{"formula": "Pt3Os on amorphous HfSiO4", "xc": "r2SCAN", "remark": "a learned potential made the glass; this method failed a lab check: effective work function on HfO₂", "Φm,eff [eV]": 5.16}
{"formula": "cubic BaMoO3(110) grown on pyrochlore Lu2Sn2O7(110)", "xc": "r2SCAN+rVV10", "shortest interatomic distance across the interface [Å]": 1.95, "interfacial dipole [eV]": -0.260}
{"formula": "tetragonal LaOF(001) on top of tetragonal BaTiO3(100)", "xc": "r2SCAN+rVV10 with HSE06 band edges", "valence band offset of the film with respect to the substrate [eV]": 0.803, "conduction band offset of the film with respect to the substrate [eV]": 3.91}
{"formula": "junction between Cd0.5Zn0.5Se and Mg0.5Zn0.5Se, coherently strained to (001)-oriented InP", "xc": "HSE06+SOC", "conduction band offset of the second layer with respect to the first layer [eV]": 0.655, "valence band offset of the first layer with respect to the second layer [eV]": 0.358, "theoretical Eg(first layer) [eV]": 1.75, "theoretical Eg(second layer) [eV]": 2.76}
{"formula": "cubic CuI(110) grown on orthorhombic GeS(100), fit 2", "xc": "r2SCAN+rVV10", "work of separation per unit area [J m-2]": 0.262, "shortest interatomic distance across the interface [Å]": 2.31, "interfacial dipole [eV]": 1.20}
{"formula": "trigonal HfS2(0001) grown on cubic HfO2(111)", "xc": "r2SCAN+rVV10", "work of separation per unit area [J m-2]": 0.443, "shortest interatomic distance across the interface [Å]": 3.27, "interfacial dipole [eV]": -0.590}
{"formula": "Fm-3m NaCl(100) on I-42d MgGeP2(110)", "xc": "r2SCAN+rVV10 with HSE06 band edges", "valence band offset of the film with respect to the substrate [eV]": -2.98, "conduction band offset of the film with respect to the substrate [eV]": 1.62}
{"formula": "Ta(110)/K-terminated KMgF3(001) (cubic perovskite structure)", "xc": "r2SCAN+rVV10", "interface spacing [Å]": 2.53}